DFT results

Within LAK on r2SCAN geometries, a Ga atom (neighbours O at 1.78, 1.79, 1.83 and 1.93 Å; nearest metal In at 3.02 Å; 2.43 Å from the defect) at interstitial H (charge +1; as a hydroxyl; nearest metals Ga at 2.2 Å, Ga at 2.4 Å, Ga at 2.7 Å, Ga at 2.7 Å and Ga at 2.8 Å) in a-InGaO (In:Ga = 1:2) (remark: such values missed their lab check; a learned potential made the glass; includes a lasting rearrangement of the glass) is found to have a ⁷¹Ga quadrupole coupling constant (C_Q) of 29.8 MHz and an electric-field-gradient (EFG) asymmetry η of 0.18. Within HSE06 on r2SCAN geometries, a Ga atom (bonded to 5 O; to 4 O without the defect; 3.71 Å from the defect) at an O vacancy holding two H (charge +2; as one H on metal and a hydroxyl; the missing O was bonded to 2 Ga and 1 Zn; nearest metals Ga at 1.8 Å, Ga at 1.9 Å, Zn at 2.6 Å, Ga at 2.9 Å and Ga at 3.7 Å) in amorphous In-Ga-Zn oxide (In:Ga:Zn = 1:4:1) (remark: such values missed their lab check; a learned potential made the glass) is found to have a ⁷¹Ga quadrupole coupling constant (C_Q) of 18.0 MHz. A Ga atom (bonded to 4 O; 2.44 Å from the defect) at interstitial H (charge -1; as H on metal; nearest metals Ga at 1.6 Å, Ga at 2.3 Å, Ga at 2.4 Å, Ga at 2.8 Å and Ga at 3.0 Å) in amorphous In-Ga oxide (In:Ga = 1:5) was studied in LAK on r2SCAN geometries (remark: such values missed their lab check; a learned potential made the glass; usually not the lowest form at this charge), where its ⁷¹Ga quadrupole coupling constant (C_Q) equals -16.4 MHz. A Ga atom (bonded to 4 O; 3.61 Å from the defect) at interstitial H (charge +1; as a hydroxyl; nearest metals Ga at 2.3 Å, Zn at 2.6 Å, Zn at 2.6 Å, Ga at 3.1 Å and Zn at 3.1 Å) in a-GaZnO (Ga:Zn = 2:1) was studied in HSE06 on r2SCAN geometries (remark: such values missed their lab check; a learned potential made the glass), where its ⁷¹Ga quadrupole coupling constant (C_Q) equals 22.3 MHz.